With DFT-LDA, we obtain for TiMoCN [P4/mmm] an E_f of -0.89 eV/atom.
Calculations on Sn₃SeTe₂ [I4/mmm] with DFT-LDA (remark: doubtful: it includes the strain energy of another functional's geometry) yield an E_f of -0.29 eV/atom.
With AM05, we obtain for HfMo₃V₂N₆ [P3m1] (remark: doubtful: it includes the strain energy of another functional's geometry) an E_f of -1.06 eV/atom.
Calculations on C₄H₃N₃ [Pc] with DFT-LDA (remark: doubtful: it includes the strain energy of another functional's geometry) yield an E_f of -0.08 eV/atom.